Calculated properties

When AlN:Zn,Si (16.7 and 16.7 cat%, respectively), layered hexagonal structure with the layers fixed flat (in-plane cell vectors of the wurtzite phase's (0001) plane scaled by +3% biaxial strain, one special quasi-random Al$_{32}$Zn$_{8}$Si$_{8}$N$_{48}$ cell) is calculated with DFT (PBEsol) (remark: not checked against measurements), the energy referenced to the wurtzite film is 283.6 meV per formula unit.
When layered hexagonal (held flat) AlN with Ca on 8.33% of the cation sites and Zr on 8.33% of the cation sites (clamped to the wurtzite phase's (0001) plane at 0% biaxial strain, one quasi-random Al40Ca4Zr4N48 cell) is calculated with HSE06 on r²SCAN+rVV10 geometries (remark: not checked against measurements), the energy referenced to the wurtzite film is 357.5 meV per formula unit.